{"formula": "YAl₂N₃(100) surface", "sg": "P2₁/m, no. 11", "case": "11.1-Å-thick slab", "xc": "DFT (r2SCAN)", "ionization potential [eV]": 2.80}
{"formula": "Cd2SeTe", "sg": "P4/nmm", "case": "(100) surface, 4.2 Å film", "xc": "DFT-PBEsol", "ionization potential [eV]": 4.66}
{"formula": "InGaZnO₄(112̄0) surface", "sg": "R3m, no. 160", "case": "4.9-Å-thick slab", "xc": "DFT (LDA)", "ionization potential [eV]": 6.06}
{"formula": "GaAlN2", "sg": "Cm", "case": "(010) surface, 4.8 Å film", "xc": "DFT (r2SCAN)", "ionization potential [eV]": 5.69}
{"formula": "ordered Ga₀.₅Al₀.₅As(112̄0) surface", "sg": "P3m1, no. 156", "case": "6.1-Å-thick slab", "xc": "DFT-PBEsol", "ionization potential [eV]": 5.36}
{"formula": "AlSc₂N₃(001) surface", "sg": "Immm, no. 71", "case": "18.5-Å-thick slab", "xc": "revPBE", "ionization potential [eV]": 2.80}
{"formula": "wurtzite ZnS(101̄0) surface", "sg": "P6₃mc, no. 186", "case": "6.5-Å-thick slab", "measured": "ZnS (phase not stated): ionisation energy 7.5 eV", "xc": "DFT-PBE", "ionization potential [eV]": 5.85}
{"formula": "CsI₃(010) surface", "sg": "Pnma, no. 62", "case": "10.2-Å-thick slab", "xc": "optB88-vdW", "ionization potential [eV]": 5.85}
{"formula": "HgCd2S2Se", "sg": "P3m1", "case": "(11-20) surface, 8.4 Å film", "xc": "rSCAN", "ionization potential [eV]": 6.01}
{"formula": "YBi2SbS6", "sg": "Cm", "case": "sheet, 1 layer", "xc": "r2SCAN+rVV10", "remark": "doubtful", "ionization potential [eV]": 6.12}
{"formula": "SnSi3C4", "sg": "P3m1", "case": "(11-20) surface, 8.0 Å film", "xc": "HSE06@PBE", "ionization potential [eV]": 5.45}
{"formula": "LiMnPO₄(100) surface", "sg": "I4̄, no. 82", "case": "7.2-Å-thick slab", "xc": "DFT (LDA)", "ionization potential [eV]": 5.86}